First-principles data

Compound & Case & Functional & Remark & Shortest bond length F-La [Å] & Longest bond length F-La [Å] \\
\hline
fluorinated hexagonal La2O3(0001), with 15.0 F per nm² & surface F atom (bonded to 4 La; 2.3 Å below the surface's top heavy atom; one of 4 alike) & r2SCAN+rVV10 & one of several forms of this termination; the surface is metastable, as it has a lower form & 2.45 & 2.62 \\